Computed values

- WMo7N8 [Pmm2], neutral Mo vacancy (site 1 of 5), 32-atom cell, from the pure elements: r2SCAN ΔEf 1.1 eV
- PdNiSi2 [P21/m], (010) surface plane, 10.2 Å film: PBEsol work function Φ 4.8 eV